[DFT (r2SCAN)] Ge (No. 122), (105)-oriented surface (remark: may be polar): surface energy σ = 0.8 J/m² [experiment: Ge (Fd-3m): surface energy = 1.06 J/m² ({111} implied)]
[DFT (r2SCAN)] MnCoAl (P42/mnm): magnetic moment per atom = 0.0 μ_B/atom
[DFT (r2SCAN)] Y2Re3Mn3Al2B2 (No. 8): magnetic moment per atom = 0.0 μ_B/atom
[DFT (r2SCAN)] ZrVGe2 (No. 11): V/N = 17 Å3/atom
[DFT (r2SCAN)] Ge3MoN4 (No. 173): magnetic moment per atom = 0.0 μ_B/atom
[DFT (r2SCAN)] Ba2Si(BF4)2F6 (P-1): calculated direct band gap = 9.04 eV
[r2SCAN+U] Sr3Ti2TcO9 (No. 164): magnetic moment per atom = 0.0 μ_B/atom
[r2SCAN+rVV10] MgGeBi2 (No. 156): V/N = 30 Å3/atom
[DFT (r2SCAN)] TiCrMnC (No. 123): V/N = 12 Å3/atom
[DFT (r2SCAN)] HfInGa2 (No. 139): V/N = 18 Å3/atom
[DFT (r2SCAN)] VPt2Al3 (No. 164): V/N = 15 Å3/atom
[DFT (r2SCAN)] VCoAs (No. 62): V/N = 13 Å3/atom
[DFT (r2SCAN)] TaSiO4 (No. 12): magnetic moment per atom = 0.0 μ_B/atom
[DFT (r2SCAN)] K2Mg2Al2(OH)F11 (P212121), (001) surface: surface energy σ = 0.6 J/m²
[r2SCAN+rVV10] Ge2WSe7 (No. 1): V/N = 26 Å3/atom
[r2SCAN+rVV10] FeBSe3 (C2/m): V/N = 19 Å3/atom
[DFT (r2SCAN)] Mg3VO4 (No. 166): compression modulus = 172 GPa
[r2SCAN+rVV10] NiAs-type CoS: mass per unit volume = 5.85 g/cm³, E_compound − E_competing phases = 93 meV per atom, E_coh per atom = 4.43 eV per atom, DOS at EF = 0.51 per eV per atom [experiment: density = 5.95 g/cm³, cohesive energy = 805 kJ/mol, or 4.17 eV per atom (heats of formation)]
[the RPA on the bulk modulus (on r2SCAN's orbitals)] AgSnTe2 (No. 59): B_RPA = 59 GPa
[r2SCAN+rVV10] Y2PtSe4 (No. 11): ΔEf = -1.6 eV per atom
[r2SCAN+DMFT at 600 K] AgAl2O4 (No. 58), double counting: following, bands: r2scan, kelvin: 600: magnetic-ion share of the DOS at whichever edge of that gap has the smaller share = 40 %
[DFT (r2SCAN)] RuSb (No. 62), (011)-oriented surface: surface energy σ = 1.3 J/m²
[DFT (r2SCAN)] W3Ge (C2/m), no spin: calculated band gap = 0.0 eV
[DFT (r2SCAN)] NaHg2O2 (No. 2): mass per unit volume = 8.22 g/cm³, E_compound − E_competing phases = 73 meV per atom, E_coh per atom = 2.23 eV per atom
[DFT (r2SCAN)] ZrPdB (No. 62): V/N = 14 Å3/atom
[r2SCAN+rVV10] SnNbSe4 (No. 12): mass per unit volume = 6.36 g/cm³, E_compound − E_competing phases = 132 meV per atom, E_coh per atom = 4.10 eV per atom, DOS at EF = 0.39 per eV per atom
[DFT (r2SCAN)] NaYSn (P4/nmm): mass per unit volume = 4.54 g/cm³, E_compound − E_competing phases = 67 meV per atom, E_coh per atom = 3.36 eV per atom, DOS at EF = 0.31 per eV per atom
[r2SCAN+U] CuZnFe4O8 (No. 216): shear modulus μ = 70 GPa, Young's modulus = 186 GPa
[DFT (r2SCAN)] CaBeB4O8 (No. 4): ΔEf = -2.8 eV per atom
[DFT (r2SCAN)] Ag2GaBO4 (P42/mcm): magnetic moment per atom = 0.0 μ_B/atom
[r2SCAN+U] Ni2MoO4 (No. 227): mass per unit volume = 6.05 g/cm³, E_compound − E_competing phases = 113 meV per atom
[derived from r2SCAN and from the RPA on formation and cohesion (on r2SCAN's orbitals)] CaPtTl2 (Cmcm): absolute deviation of the functional's formation energy E_f from the RPA value = 0.07 eV per atom